- I41/amd SrCu2O2(100) on F-43m BeTe(110): r2SCAN+rVV10 work of separation 0.44 J/m^2, minimum atom–atom distance between film and substrate 2.30 Å, interfacial dipole -0.23 eV
- Pd(111) on Sr-ended SrHfO3(010) (orthorhombic perovskite structure): r2SCAN+rVV10 (remark: this method failed a lab check: a work of adhesion's change between two substrates) work of separation 1.16 J/m^2, work of adhesion W<sub>ad</sub> (at most 2γ_metal) 1.16 J/m^2, wetting angle θ 113 deg
- tetragonal Ca<sub>2</sub>ZnN<sub>2</sub>(001)/hexagonal InN(10-10) stack: r2SCAN+rVV10 work of separation 1.29 J/m^2, minimum atom–atom distance between film and substrate 2.25 Å, interfacial dipole -2.67 eV
- chalcopyrite ZnSnSb<sub>2</sub>(110)/tetragonal InGaSb<sub>2</sub>(112) [zincblende (110)] stack, lattice match 2: r2SCAN+rVV10 work of separation 1.25 J/m^2, d<sub>min</sub> across the interface 2.62 Å, interfacial dipole 0.09 eV